First-principles data

According to DFT-PBEsol, Hg2Zn3S2Te3 (space group R3m) (-1% (10-10) biaxial strain) has a computed band gap of 0.00 eV.

At the DFT-r2SCAN level, WFe2Ni (space group I4/mmm) shows a ρ_calc of 12.13 g cm⁻³, a nearest-neighbor distance averaged over all atoms of 2.554 Å, a length of lattice vector a of 3.612 Å, a lattice parameter c of 7.434 Å and a mean distance between the iron site and the 12 closest atoms of 2.579 Å.

At the DFT-PBEsol level, Al2B2SbAs3 (space group Cm) shows a density of states within about 0.2 eV of the Fermi energy of 0.111 states/eV per atom.

According to DFT-PBEsol, AlTe (space group Fm-3m) (uniaxial strain ∥ [001]: -1.5%) has a lowest optical phonon frequency at Γ (imaginary shown as negative) of 140.6 1/cm.

According to DFT-PBEsol, Cu3In2RhO6 (space group C2/m) (remark: doubtful) has an ε(0) of 10.0.

At the DFT-r2SCAN level, Ti4CuAl5 (space group P-6m2) shows a volume per atom of 15.8 Å3/atom.

At the DFT-PBEsol level, Ga2PSb (space group R3m) (+2.4% [0001] uniaxial strain, lateral dimensions fixed) shows a density of states within about 0.2 eV of the Fermi energy of 0.050 states/eV per atom, an E(ε) − E(0) of 5.655 meV/atom and an axial stress under uniaxial loading (tensile positive) of 3.054 GPa.

According to rVV10, Sc2HfS4 (space group Cmmm) has a density of states within about 0.2 eV of the Fermi energy of 0.450 states/eV per atom.